DFT results

C2H2N2S2 (Pbca, #61)
functional: MVS
calculated smallest direct gap: 3.238 eV

Cs2Cu2ZrTe4 (C222), -2.25% biaxial strain in the (001) plane, other dimensions held
functional: revM11
calculated smallest direct gap: 6.772 eV

As4Ba3Cu2Mg2 (P-3m1, #164), at the lattice parameters of Ba3Mg2Cu2Sb4
functional: hybrid DFT (HSE06)
calculated smallest direct gap: 0.622 eV

Hg3MgS4 (C2/m, #12), at the lattice parameters of MgHg3Se4
functional: SCAN0
calculated smallest direct gap: 2.615 eV

Hg3S6Se2Zn5 (P3m1, #156)
functional: hybrid DFT (HSE06)
calculated smallest direct gap: 0.763 eV

wurtzite beryllium telluride
functional: DFT (r2SCAN)
calculated smallest direct gap: 3.203 eV
measured: BeTe (zinc blende, F-43m): smallest direct gap = 4.1 eV (300 K, optical reflection)

BeSeTeZn (P3m1, #156)
functional: hybrid DFT (HSE06)
calculated smallest direct gap: 2.054 eV

VSeSN3Cl2 (P-1)
functional: hybrid DFT (HSE06)
calculated smallest direct gap: 1.749 eV

CdHg2Te4Zn (I-4, #82), +0.8% (001) biaxial strain
functional: SOGGA
remark: doubtful: the gap is so narrow that the bands may be crossed or inverted
calculated smallest direct gap: 0.040 eV

HfW2S8 (P-3m1)
functional: DFT (LDA)
calculated smallest direct gap: 0.874 eV

AlAs6Ga3In2 (C222, #21), +1.5% (001) biaxial strain
functional: TM
calculated smallest direct gap: 0.515 eV

MgS2Se2Zn3 (Pmm2, #25), at the lattice parameters of CdZn3S2Se2
functional: HSE12s
calculated smallest direct gap: 2.877 eV
shear modulus (Hill average): 27.99 GPa
Young's modulus (Hill average): 72.36 GPa
Poisson's ratio (Hill average): 0.293
longitudinal speed of sound in a polycrystal: 4.871 km/s
transverse speed of sound in a polycrystal: 2.637 km/s